hydrogen interstitial (H_i) in a-In-Ga-Zn-O with In:Ga:Zn = 2:1:1, site-averaged value by HSE06 + transition-state theory with r²SCAN prefactors (remark: a learned potential made the glass; not checked against measurements) -> lg(k/s⁻¹) of the lowest-barrier H⁺ hop to a different O at 100 °C, charge state +1 4.4, lg(k/s⁻¹) of the lowest-barrier H⁺ hop to a different O at 250 °C, charge state +1 6.8, lg(k/s⁻¹) of the lowest-barrier H⁺ hop to a different O at 400 °C, charge state +1 8.2
an O vacancy holding one H in amorphous In-Zn oxide (In:Zn = 1:1), mean over sites by DD-PBE0 + transition-state theory with r²SCAN prefactors (remark: a learned potential made the glass; not checked against measurements; in r2SCAN it would probably ionise first at some sites) -> log10 of the hop rate (s⁻¹) for the lowest-barrier jump of metal-bound H to form a hydroxyl, charge state +1, 100 °C -2.6, log10 of the hop rate (s⁻¹) for the lowest-barrier jump of metal-bound H to form a hydroxyl, charge state +1, 250 °C 1.9, log10 of the hop rate (s⁻¹) for the lowest-barrier jump of metal-bound H to form a hydroxyl, charge state +1, 400 °C 4.4